Computed values

| Crystal | Case | Method | d$_{TS}$(O-H), breaking bond [Å] | TS imaginary mode frequency with a frozen slab (absolute value) [cm^-1] | Total net Bader charge of the adsorbed species in the TS geometry [e] | E$_{ZPE}$(TS) − E$_{ZPE}$(IS) [eV] |
|---|---|---|---|---|---|---|
| the reaction HCOOH* → HCOO* + H* on Mo(321) precovered with 10.8 F per nm² | 1.11 nm² cell | rev-vdW-DF2 | 1.26 | 1204 | -0.35 | -0.22 |